Calculated properties

| crystal | space group | case | functional | result |
|---|---|---|---|---|
| BaIn2 | Imma | (011) surface, sites: 1 | RPA, on RPBE's structures | E_ads(O) from the RPA -0.61 eV |
| cubic AuBiAs(1 0 0) slab | #198 | sites: 1 | the study of adsorption in the RPA (on RPBE's orbitals and r2SCAN's structures) | E_ads(O) from the RPA 1.15 eV; OOH adsorption energy (RPA) 3.68 eV; adsorption energy difference (O minus OOH) in the random phase approximation -2.53 eV |
| SmRh2Zn3 | P6/mmm | (0001) surface, sites: 1 | RPA, on RPBE's structures | E_ads(O) from the RPA -0.78 eV |
| orthorhombic Nb3CP(1 1 0) slab | #63 | sites: 1 | RPA, on RPBE's structures | E_ads(O) from the RPA -2.69 eV |